{"formula": "KCd(CO3)F", "sg": "P-6c2", "xc": "r²SCAN", "remark": "signs depend on the cell's orientation", "second-harmonic coefficient (d22) [pm/V]": 2.88}
{"formula": "triclinic CAs2O5", "sg": "P1", "xc": "r²SCAN", "remark": "signs depend on the cell's orientation", "second-harmonic coefficient (d22) [pm/V]": -2.64, "second-harmonic coefficient (d12) [pm/V]": 2.08, "second-harmonic coefficient (d31) [pm/V]": -1.56, "second-harmonic coefficient (d16) [pm/V]": -1.47, "second-harmonic coefficient (d32) [pm/V]": 1.22, "second-harmonic coefficient (d11) [pm/V]": 1.22}